Calculated properties

Crystal	Case	Theory	Remark	Result
Zn–Re pair (neutral atoms, isolated)	lowest state found, V(r)/(Z_1Z_2e²/4πε_0r)	scalar-relativistic r²SCAN	not checked against measurements	V(r)/[Z₁Z₂e²/(4πε₀r)] at a separation of 0.8 Å 0.0109; V(r)/[Z₁Z₂e²/(4πε₀r)] at a separation of 0.9 Å 0.00733
gaseous IMe⁺	doublet, cation of: 1,3-dimethylimidazol-2-ylidene	ωB97X-D3(BJ)	-	ZPVE 3.496 eV